Simulation summary

r2SCAN meta-GGA run on amorphous InGaZnO4 (cooled at 270 K/ps), Zn atom (bonded to 4 O; 3.32 Å from the defect) at interstitial H (charge -1; as a hydroxyl; nearest metals Zn at 2.6 Å, In at 2.7 Å, In at 2.7 Å, In at 2.7 Å and In at 2.9 Å) (remark: such values missed their lab check; a learned potential made the glass; it may ionize in a larger cell; metals trap two of the electrons, and in HSE06 such forms are almost never as stable as charge +1) finished: C_Q(⁶⁷Zn) = -22.5 MHz, asymmetry ηQ of the quadrupole coupling tensor = 0.38